Simulation summary

With DFT-r2SCAN, we obtain for CoSnSi (F4̄3m, cubic) a bulk modulus of 139 GPa.
With DFT-PBEsol, we obtain for Ti₅Fe (P4/mmm, tetragonal) a bulk modulus of 134 GPa.
Calculations on RhCu (P4/nmm, tetragonal) with PET-OMAD-S (machine-learned potential) yield a bulk modulus of 212 GPa.
With SevenNet-0 (machine-learned potential), we obtain for CdPbO₃ (R3̄, rhombohedral) a bulk modulus of 107 GPa.
Calculations on ZnN₂F₂ (C2/m, monoclinic) with rVV10 yield a bulk modulus of 27 GPa.
Calculations on VRu₃B (Pm3̄m, cubic) with SevenNet-0 (machine-learned potential) yield a bulk modulus of 216 GPa.
Calculations on Ca₃YAl₈ (P3m1, trigonal) with DFT-PBEsol yield a bulk modulus of 65 GPa.
With DFT-HSE06, we obtain for Tl3In5S4 (P3m1) a bulk modulus of 19 GPa.